Simulation summary

P at the Σ3 (112)[1-10] symmetric tilt grain boundary (coherent twin) in bcc W, substituting for W, 1.36 solute atoms per nm²
functional: LAK + Landauer transport
remark: the same calculation in r2SCAN missed its lab check on pure metals' clean boundaries; the functionals differ widely on the added resistance; may not be converged
specific resistance added to the clean boundary's: 0.27 fΩ m²
specific resistance: 1.38 fΩ m²
mean electron reflection probability: 50.2 %
Landauer conductance per area: 0.3643 ×10¹⁵ S/m²